compound, symmetry, case, functional, result
CaHfCu4Al2, P-6m2, "neutral vacant hafnium site (VHf), 32-atom cell", HISS, density of electronic states g(E) within roughly 0.4 eV on either side of the Fermi level 0.332 states/eV per atom
Ba3NbCr2O9, P-3m1, -, r2SCAN, density of electronic states g(E) within roughly 0.4 eV on either side of the Fermi level 0.402 states/eV per atom; maximum local spin moment 2.162 μ_B
Ta4Nb4AsP7, Cm, "molybdenum-for-tantalum substitution (MoTa) (site 2 of 4), 1 in 8", r2SCAN+SOC, density of electronic states g(E) within roughly 0.4 eV on either side of the Fermi level 0.249 states/eV per atom
Sr5Cu3, Fmmm, "neutral vacant strontium site (VSr) (4-fold site), 32-atom cell", vdW-DF, density of electronic states g(E) within roughly 0.4 eV on either side of the Fermi level 0.678 states/eV per atom